Task: estimate the DFT-r2SCAN result for Ti4AlC2O (P-6m2).
Answer: elastic constant C33 361.6 GPa, elastic constant C44 126.3 GPa, Poisson's ratio (Hill average) 0.194, longitudinal speed of sound in a polycrystal 9.031 km/s, transverse speed of sound in a polycrystal 5.568 km/s and elastic Debye temperature 802.0 K